Compound  Space group  Functional  Energy above competing phases [meV/atom]
InPaF6  P42/m  r2SCAN  26
LiClO4·H2O  P1  r²SCAN+rVV10  58
Li2B2H7(BH4)  P1  PBE  38
Cs2CdI4  I-42m  r²SCAN+rVV10  32